According to r²SCAN+rVV10, SbC$_2$H$_5$Cl$_2$ (#2) has an atomic volume of 14 Å3/atom.

At the r²SCAN+rVV10 level, Hg(NO3)2 (P21/c) shows a ΔH$_f$ of -0.4 eV/atom.

According to r²SCAN+rVV10, HfPtSn (F-43m) has a net magnetic moment μ of 0.0 Bohr magnetons per atom.

At the r²SCAN+rVV10 level, cesium holmium telluride (CsHo$_3$Te$_5$) (#62) shows an atomic volume of 37 Å3/atom.